* AlB2-type VB2: GGA-PBEsol (remark: without LO-TO splitting) maximum zone-center phonon frequency (no LO-TO splitting) 945 cm^-1
* orthorhombic Hf3NbC4 (No. 47): GGA-PBEsol (remark: without LO-TO splitting) maximum zone-center phonon frequency (no LO-TO splitting) 680 cm^-1
* rhombohedral ZnSiSe3 (No. 148): GGA-PBEsol (remark: without LO-TO splitting) maximum zone-center phonon frequency (no LO-TO splitting) 414 cm^-1
* tetragonal Sb4AlNAs4 (No. 82), -0.5% uniaxial deformation along [110]: GGA-PBEsol (remark: without LO-TO splitting) maximum zone-center phonon frequency (no LO-TO splitting) 382 cm^-1
* tetragonal Nb7Pt (No. 139), lattice parameters set to V7Pt values: HSE06 (remark: without LO-TO splitting) maximum zone-center phonon frequency (no LO-TO splitting) 360 cm^-1
* cubic MnRuNiAl (No. 216), +0.75% uniaxial deformation along [001]: HSE06 (remark: without LO-TO splitting) maximum zone-center phonon frequency (no LO-TO splitting) 302 cm^-1
* V4Fe (I4/m), at 6 GPa: MACE-MPA-0 (machine-learned potential) (remark: without LO-TO splitting) maximum zone-center phonon frequency (no LO-TO splitting) 293 cm^-1
* Ti2Pt2GaSb (I-42d): PET-OMat-S (machine-learned potential) (remark: without LO-TO splitting) maximum zone-center phonon frequency (no LO-TO splitting) 276 cm^-1
* tetragonal MgYLu2O (No. 123): GGA-PBEsol (remark: without LO-TO splitting) maximum zone-center phonon frequency (no LO-TO splitting) 387 cm^-1
* orthorhombic As2SiO5 (No. 36): MACE-MPA-0 (machine-learned potential) (remark: doubtful: it relaxed to a cell whose proportions differ from the given one's by over 8%; without LO-TO splitting) maximum zone-center phonon frequency (no LO-TO splitting) 1051 cm^-1
* InAlP2 (P3m1), at 4 GPa: r²SCAN (remark: without LO-TO splitting) maximum zone-center phonon frequency (no LO-TO splitting) 442 cm^-1
* V2IrC (R3m), +1% uniaxial strain along [11-20], other dimensions held: r²SCAN (remark: without LO-TO splitting) maximum zone-center phonon frequency (no LO-TO splitting) 730 cm^-1
* BeMn3O6 (R3): GGA-PBEsol (remark: without LO-TO splitting) maximum zone-center phonon frequency (no LO-TO splitting) 855 cm^-1
* Heusler TiCo2Al (No. 225), +1.2% equibiaxial strain in (001): GGA-PBEsol (remark: without LO-TO splitting) maximum zone-center phonon frequency (no LO-TO splitting) 357 cm^-1
* orthorhombic NbWMo2Si8 (No. 47): GGA-PBEsol (remark: without LO-TO splitting) maximum zone-center phonon frequency (no LO-TO splitting) 433 cm^-1
* monoclinic WMo2STe3Se2 (No. 8), -3% equibiaxial strain in (001): rVV10 (remark: without LO-TO splitting) maximum zone-center phonon frequency (no LO-TO splitting) 365 cm^-1